Ba2La2O2Se2S [C2/m] | r2SCAN | ρ 5.255 g/cm^3 | average nearest-neighbor distance 2.546 angstrom | a-axis length 14.15 angstrom | unit cell dimension b 4.291 angstrom | c 9.758 angstrom | β (conventional cell) 124.3 deg
Mg4ScAg3 [Im-3m] | PBEsol | bulk modulus K 61 GPa
AlGa3N4 [P-43m] | r2SCAN | atomic volume 11 Å3/atom
monoclinic MnZnP2O7 [C2, monoclinic] | HISS | calculated band-gap energy 5.9 eV
β-Ti3Au [Pm-3n] | PBEsol | E_form -0.4 eV per atom
orthorhombic AgCuIn2 [Amm2, orthorhombic] | r2SCAN | ρ 8.660 g/cm^3 | average nearest-neighbor distance 2.736 angstrom | a-axis length 4.341 angstrom | unit cell dimension b 3.410 angstrom | c 10.39 angstrom | avg. NN distance at the Cu site (9 neighbors) 2.840 angstrom
rhombohedral Sr7CaP4 [R3m, rhombohedral] | optB88-vdW | atomic volume 40 Å3/atom
trigonal Sc2AlF9 [P-3m1, trigonal], -1.6% (0001) biaxial strain | r2SCAN | average electronic part of the relative permittivity 2.049 | directionally averaged long-wavelength refractive index 1.431 | refractive index difference ne − no 0.014
cubic ZrAuCuSn [F-43m, cubic] | RPA@r²SCAN | E_form -0.2 eV per atom
rhombohedral Mg2Cd3SeTe4 [R3m, rhombohedral], +0.8% (10-10) biaxial strain | HSE06 (remark: without LO-TO splitting) | highest Γ-point phonon frequency 297 cm⁻¹
CsK3Se2 [P-4m2] | r2SCAN | electron band mass 0.34 m_e
Mg2Si2P3As [C2] | HSE06 | calculated lowest direct band-gap energy E_dir 1.949 eV
tetragonal TiCu2Pt2 [I4/mmm, tetragonal] | PBEsol (remark: without LO-TO splitting) | highest Γ-point phonon frequency 280 cm⁻¹
Cd2Be4SOTe4 [C2] | PBEsol | minimum optical phonon frequency ω_min at the Γ point (imaginary modes negative) -224.1 cm⁻¹
tetragonal MoWPt8 [P4/m, tetragonal] | PBEsol | bulk modulus K 303 GPa
orthorhombic ReFeB2 [Amm2, orthorhombic] | TM | E_form -0.3 eV per atom
tetragonal KVBr4Cl2 [I-4m2, tetragonal] | LDA | electron band mass 1.55 m_e
orthorhombic Ti2Al5Ag [Amm2, orthorhombic] | EAM (force field) | vt (polycrystal) 2.317 km/s | Debye temperature from elastic constants 300.2 K
rock-salt CaO [Fm-3m], -1% biaxial strain in the (110) plane | HSE06 | calculated band-gap energy 5.2 eV; vs lab value: unstrained CaO (Fm-3m): band gap = 7.0 eV
Ag10PtAu [Fmmm] | r2SCAN (remark: without LO-TO splitting) | highest Γ-point phonon frequency 167 cm⁻¹
hexagonal diamond (carbon) | HSE06 | calculated lowest direct band-gap energy E_dir 6.346 eV; vs lab value: C (diamond, Fd-3m): smallest direct gap = 7.4 eV (298 K)
tetragonal TaAs (tantalum arsenide) [I4_1md, tetragonal], under uniaxial strain of +1% in the [001] direction | SOGGA11 | strain energy 0.950 meV per atom | uniaxial tensile stress (negative in compression) 1.778 GPa
tetragonal Ga3B4P7 [I-4m2, tetragonal], under an applied pressure of 6 GPa | DD-r²SCANH | calculated band-gap energy 1.0 eV
hexagonal TaGe2 (tantalum digermanide) [P6_222, hexagonal] | PBEsol | E_form -0.3 eV per atom